At the PET-OMAD-S (machine-learned potential) level, Ba2IrCu [R3m] (+1.5% biaxial strain in the (0001) plane, other dimensions held) (remark: without LO-TO splitting) shows a highest zone-center phonon frequency of 175 cm-1.
According to optB86b-vdW, InGa₄As₂P₃ [R3m, no. 160] has a volume of 23 Å³/atom.